First-principles data

Within HSE06, BeCdSSe [P3m1] is found to have a unit cell dimension a of 3.831 Å, a c lattice constant of 6.606 Å, a ρ of 4.598 g cm⁻³, a mean nearest-neighbour distance of 2.295 Å and a separation of the closest pair of atoms of 2.194 Å. Within r²SCAN+rVV10, GeScSe3 [Cmc2_1] is found to have an enthalpy of formation of -1.04 eV/atom.